Task: estimate the r2SCAN meta-GGA result for La$_{2}$RhIn$_{4}$Ge$_{2}$ (I4/mmm).
Answer: unit-cell edge length a 4.527 angstrom, unit-cell parameter c 21.40 angstrom, calculated density 7.460 g/cm^3 and mean nearest-neighbour distance 2.892 angstrom

Task: estimate the r2SCAN meta-GGA result for Cu$_{4}$P$_{3}$S$_{4}$ (P-1).
Answer: unit-cell edge length a 6.337 angstrom, b 6.856 angstrom, unit-cell parameter c 10.20 angstrom, calculated density 3.939 g/cm^3, mean nearest-neighbour distance 2.147 angstrom and shortest Cu–neighbor distance in the first coordination shell 2.194 angstrom